First-principles data

Within r2SCAN, C5 Nb1 Ta2 Ti2 (R3m) (at 1.5 GPa) is found to have a lattice constant a of 3.124 Å, a lattice constant c of 38.17 Å, a density of 9.428 g/cm³, a mean distance to the nearest neighbour of 2.200 Å, a shortest distance from Ta to its first shell of neighbours of 2.205 Å and a longest distance from Ta to its first shell of neighbours of 2.227 Å.

Within r2SCAN, PtNi2Si6 (P-3m1) is found to have a calculated band gap of 0.00 eV.

Within PBE, ReO3-type tungstia (+1% biaxial strain in the (110) plane) (remark: without LO-TO splitting) is found to have a top optical phonon of 570 cm⁻¹.

N2 Ta1 Zr1 (P-6m2) (-0.75% uniaxial strain along [11-20]) was studied in PBE (remark: without LO-TO splitting), where its top optical phonon equals 640 cm⁻¹.